Computed values

Within SevenNet-0 (machine-learned potential), HfFe6Ir [P4/mmm, tetragonal] (remark: doubtful: it relaxed to a cell whose proportions differ from the given one's by over 8%; without LO-TO splitting) is found to have a maximum zone-center phonon frequency (no LO-TO splitting) of 238 cm-1.
Cu2InBi [Pmm2, orthorhombic] was studied in PET-OMat-S (machine-learned potential) (remark: without LO-TO splitting), where its maximum zone-center phonon frequency (no LO-TO splitting) equals 164 cm-1.